Calculated properties

cubic PtBiS(001) (P213, #198), 6.3-Å-thick slab | HSEsol+SOC | calculated direct gap E_g,dir: 0.636 eV
LiMgCl2Br (P21/m), (010) surface, 11.3 Å film | DFT-PBEsol | calculated direct gap E_g,dir: 4.716 eV
monoclinic HfZrS4 (C2/m, #12), 2D slab, 1L nanosheet | HSE06+D3 | calculated direct gap E_g,dir: 2.026 eV
TaMoReSe6 (Cm), sheet, 3 layers | HSE12 | calculated direct gap E_g,dir: 1.623 eV
orthorhombic Ca2MgO3(001) (Immm, #71), 14.6-Å-thick slab | GW (G0W0 from PBEsol) (remark: doubtful) | calculated direct gap E_g,dir: 3.695 eV
orthorhombic CaPb4S5(001) (Immm, #71), 10.4-Å-thick slab | LAK | calculated direct gap E_g,dir: 1.067 eV
Cd4AsSe2I (I-42m), (100) surface, 9.3 Å film | hybrid DFT (HSE06) | calculated direct gap E_g,dir: 1.890 eV
orthorhombic SiTe (Cmc21, #36) | HSE06+D3 | calculated direct gap E_g,dir: 1.112 eV